formula  symmetry  system  method  remark  result
orthorhombic Ba2Ta2O7  No. 63  absolute temperature 600 K  DFT (r2SCAN)  -  phononic part of the thermal conductivity 2.1 W/mK; lattice thermal conductivity κ_pure of isotopically pure material 2.1 W/mK; lattice thermal conductivity κL for 100 nm grains 1.9 W/mK; lattice thermal diffusivity 0.80 mm²/s; volumetric heat capacity at constant volume 2.62 MJ/(m³ K); Cv-weighted anharmonic phonon linewidth as % of frequency 6.3
tetragonal Ca4Sb2S  No. 122  -  r2SCAN+rVV10 and r2SCAN  signs depend on the cell's orientation  e14 0.22 C/m²; e36 1.34 C/m²
orthorhombic SrYO(BO3)  No. 62  absolute temperature 600 K  DFT (r2SCAN)  -  κL along a in a single 100 nm grain 1.5 W/mK; b-axis κph within one 100 nm crystallite 2.2 W/mK; lattice thermal conductivity along the c axis within a single 100 nm grain 1.4 W/mK
Sr3CdPtO6  R-3c  at 300 K  DFT (r2SCAN)  -  frequency at 50% cumulative lattice thermal conductivity for 100 nm grains 73 1/cm; frequency at 90% cumulative lattice thermal conductivity for 100 nm grains 197 1/cm
orthorhombic V3CP  No. 63  -  DFT (r2SCAN)  -  phonon energy ħω below which 50% of the resistivity ρ(77 K) arises 22 meV
monoclinic RbZn(HSeO3)2Br  No. 13  conduction electrons  r2SCAN with spin–orbit coupling  -  Seebeck coefficient at room temperature and a carrier concentration of 1e+18 cm⁻³ -526 μV K⁻¹; Seebeck coefficient at room temperature and a carrier concentration of 1e+19 cm⁻³ -330 μV K⁻¹; Seebeck coefficient at room temperature and a carrier concentration of 1e+20 cm⁻³ -154 μV K⁻¹; Seebeck coefficient at room temperature and a carrier concentration of 1e+21 cm⁻³ -68 μV K⁻¹
orthorhombic Ba2ScGaO5  No. 74  -  DFT (r2SCAN)  -  u_rms(Ga) along a at 298 K 0.064 Å; b-axis RMS displacement of Ga at 298 K 0.063 Å; root-mean-square displacement of gallium along the c axis at 298 K 0.068 Å; u_rms(O) along a at 298 K 0.099 Å; b-axis RMS displacement of O at 298 K 0.091 Å; root-mean-square displacement of oxygen along the c axis at 298 K 0.096 Å
orthorhombic BaYAgSe3  No. 63  absolute temperature 300 K  r2SCAN+rVV10  -  third-order force as a percentage of the second-order force for classical thermal displacements 21; percentage share of four-phonon interactions in the scattering of heat-conducting phonons 11; percentage contribution of tunneling to thermal conductivity 7
monoclinic BiTeS  No. 12  -  HSE06 with spin–orbit coupling  -  relaxation-time-normalized conductivity at room temperature (undoped, third-highest principal value) 1.3 ×10¹⁸ per Ω m s; relaxation-time-normalized conductivity at 600 K (undoped, third-highest principal value) 1.9 ×10¹⁸ per Ω m s; relaxation-time-normalized conductivity at 900 K (undoped, third-highest principal value) 2.6 ×10¹⁸ per Ω m s
trigonal BiScTeO6  No. 163  -  DFT (r2SCAN)  -  distance between the nearest tellurium and oxygen atoms 1.93 Å; distance between the nearest scandium and oxygen atoms 2.10 Å; distance between the nearest bismuth and oxygen atoms 2.39 Å
zinc-blende GaN  F-43m  -  DFT (r2SCAN)  -  maximum longitudinal piezoelectric coefficient e33* 0.41 C/m²; longitudinal d_max 1.3 pC/N; max. shear d coefficient 2.2 pC/N; magnitude of the piezoelectric charge constant under hydrostatic pressure 0.0 pC/N; maximum longitudinal piezoelectric voltage coefficient 14.4 mV m/N; maximum piezoelectric coupling k² for the thickness mode 0.5 %
SrMnPtO6  P312  -  DFT (r2SCAN)  -  centroid of the phonon DOS 362 1/cm; θD (from mean phonon frequency) 695 K; maximum phonon gap 65 1/cm; zero-point energy correction 67.4 meV per atom; constant-volume specific heat capacity at 298 K 0.391 J/(g K)
tetragonal Cu2InAlSe4  No. 121  -  HSE06 with spin–orbit coupling  -  ni at 600 K 2.9e+14 per cm³; ni at 900 K 2.5e+16 per cm³
trigonal Ba3MnNb2O9  No. 164  absolute temperature 300 K  r2SCAN+U  -  lattice contribution to the thermal conductivity parallel to a 3.9 W/mK; κph ∥ b 3.9 W/mK; κL,c 3.2 W/mK
rhombohedral Cs4KLiGa2F12  No. 166  -  DFT (r2SCAN)  -  average volume per atom 17.6 Å³ per atom
rhombohedral Tl2Nb6VCl18  No. 148  absolute temperature 600 K  r2SCAN+U  -  median mean free path Λ of thermal energy carriers 0.74 nm; median group velocity vg of the heat carriers 0.88 km s⁻¹; median lifetime of heat-carrying phonons 1.0 ps